Computed values

We ran HSE on the C2 Hf4 In1 Sb1 (11-20) surface (P-6m2) (6.7 Å thick film) and found that its electronic density of states near the Fermi level (within about 0.2 eV) is 0.350 states/eV per atom.

We ran EV93 on the Al4 Fe1 Ge2 Sc2 (100) surface (I4/mmm) (4.0 Å thick film) and found that its electronic density of states near the Fermi level (within about 0.2 eV) is 0.450 states/eV per atom, its spin polarisation near the Fermi level is 6.77 % and its highest spin moment of any atom is 2.126 μ_B.

We ran HSE on the Mg2 Si1 Zn1 (010) surface (Amm2) (9.7 Å thick film) (remark: doubtful) and found that its electronic density of states near the Fermi level (within about 0.2 eV) is 0.278 states/eV per atom.

We ran DFT-LDA on double perovskite MoFeSr₂O₆ (I4/m) and found that its electronic density of states near the Fermi level (within about 0.2 eV) is 0.181 states/eV per atom, its spin polarisation near the Fermi level is -97.91 % and its highest spin moment of any atom is 3.685 μ_B.